{"compound": "orthorhombic Cu2GeTe2Se", "space_group": "Cmc21", "system": "(021)-oriented surface", "method": "r²SCAN+rVV10", "E_surf [J/m2]": 0.4}